PBEsol on rescaled r2SCAN geometries predicts that N at a vacancy trap on the C sublattice of titanium carbide (Fm-3m) (remark: not checked against measurements; the lowest interstitial has a host atom off its site, which may take a high barrier to reach; in the undisturbed crystal it would dissolve less, bind to vacancies much more strongly and perhaps move faster) has a common logarithm of the vacancy content per matrix atom that puts half of the N in N–vacancy complexes at 100 °C of -49.3, a common logarithm of the vacancy content per matrix atom that puts half of the N in N–vacancy complexes at 400 °C of -26.9 and a common logarithm of the vacancy content per matrix atom that puts half of the N in N–vacancy complexes at 800 °C of -16.4.